Simulation summary

| compound | symmetry | case | method | remark | solution energy of Os relative to bulk Os and bulk Ni [eV] |
|---|---|---|---|---|---|
| NiSi2 (nickel disilicide) | Fm-3m | Os on the Ni site | RPBE on r2SCAN geometries | not checked against measurements | -0.10 |